## monoclinic Ga$_2$O$_3$, v$_\text{Ga}$ defect, charge +1, spin 1, on the Ga site with 4 O at a mean 1.84 Å, about C1 symmetry, nucleus: Ga with 6 O at 1.91 to 2.17 Å, 4.48 Å from the atom with the most spin
r²SCAN on HSE06 geometries results
remark: a lower, rearranged state exists; the state is in doubt; the isotropic part lacks core polarization; in a test radical the isotropic part was over 25% off the all-electron value
isotropic hyperfine parameter a(⁶⁹Ga): -12.8 MHz
⁶⁹Ga anisotropic hyperfine parameter b (A∥ = a + 2b): 0.59 MHz

## wurtzite GaN in P63mc, Mg on Ga's site next to a vacancy of N, charge +1, spin 1/2, about Cs symmetry, nucleus: Ga with 3 N at 1.89 to 1.90 Å, with the most spin, mean of 2 alike
hybrid DFT (HSE06) results
remark: this charge is never the stable one; the isotropic part lacks core polarization
isotropic hyperfine parameter a(⁶⁹Ga): 92.5 MHz
⁶⁹Ga anisotropic hyperfine parameter b (A∥ = a + 2b): 32.0 MHz

## InGaZnO$_4$ in #10, Li$_\text{Zn}$ defect, Ga and Zn ordered in rows, charge +1, spin 1, about C1 symmetry, nucleus: Ga with 5 O at 1.85 to 2.10 Å, 1.98 Å from the atom with the most spin, mean of 2 alike
r²SCAN on HSE06 geometries results
remark: the isotropic part lacks core polarization; in a test radical the isotropic part was over 25% off the all-electron value
isotropic hyperfine parameter a(⁶⁹Ga): -29.5 MHz
⁶⁹Ga anisotropic hyperfine parameter b (A∥ = a + 2b): -0.56 MHz